Formula & Case & Method & Remark & ¹⁷O quadrupole coupling constant (C_Q) [MHz] & ηQ \\
\hline
amorphous phase of InGaZnO₄ (270 K/ps quench) & O atom (bonded to 3 In at 2.06 to 2.12 Å), quenched structure 6, no defects & DFT (r2SCAN) & such values missed their lab check; a learned potential made the glass & 4.10 & 0.08 \\